Computed values

amorphous InGaZnO4 generated with a cooling rate of 3 K/ps, Ga atom (bonded to 4 O; 2.70 Å from the defect) at interstitial H (charge -1; as H on metal; nearest metals In at 1.7 Å, Zn at 2.5 Å, Ga at 2.7 Å, Ga at 2.7 Å and Ga at 3.6 Å) by HSE06 on r²SCAN geometries (remark: such values missed their lab check; a learned potential made the glass; usually not the lowest form at this charge; includes a lasting rearrangement of the glass) -> NQCC C_Q for Ga-71 36.6 MHz